SrIrSi$_2$Ge (space group No. 42) by PET-MAD-S 1.6 (machine-learned potential) => ΔE$_{mix}$ vs. I4mm SrIrGe$_3$ and I4mm SrIrSi$_3$ -13.05 meV per atom